r2SCAN+U run on Sr3Mn2O5Cl2 [I4/mmm] finished: ε″ (interband, 3 eV) = 0.86, ε″ (interband, 5 eV) = 1.3
HSE06 hybrid DFT run on rubidium uranium iridium oxide Rb2U3IrO12 [R-3m] finished: calculated direct gap E_g^dir = 1.48 eV
r2SCAN+rVV10 run on calcium hafnium bromide CaHfBr6 [P-31m] finished: average Bader volume of Ca = 14.0 Å3, average Bader volume of Hf = 12.4 Å3, average Bader volume of Br = 39.6 Å3
r2SCAN+rVV10 run on Au2InSnBi [C2/m] finished: orbital-resolved DOS at E_F for Bi 6p (eV⁻¹ per Bi atom) = 0.57
r2SCAN+rVV10 run on UI2F [R3m] finished: U local moment = 2.52 μB
r2SCAN+U run on lithium tungsten bromide Li5WBr8 [Cmmm] finished: electron effective mass along the a axis = 6.2 mₑ, c-axis electron effective mass = 6.2 mₑ, conduction-band effective mass along b = 29 mₑ
r2SCAN+U run on Sr7CaMnTi7O24 [R3m] finished: effective mass of electrons in the (001) plane = 1.7 mₑ, c-axis electron effective mass = 1.6 mₑ
r2SCAN+rVV10 shifted to the HSE06 gap run on Sr6Sn2NF [Fm-3m] finished: n(0) = 4.05, ε_inf = 16.4, refractive index n (λ = 589 nm) = 3.31, direct absorption onset at α = 1 μm⁻¹ = 0.32 eV, calculated offset of the absorption onset above the band gap = 0.00 eV, direct absorption onset at α = 10 μm⁻¹ = 1.10 eV